DFT results

| compound | theory | q(B) (Hirshfeld, product) [e] | q(Si) (Hirshfeld, product) [e] |
|---|---|---|---|
| gas-phase insertion reaction of SiH2 with BBr3 giving BBr2SiH2Br | ωB97X-D3(BJ) | 0.02 | 0.23 |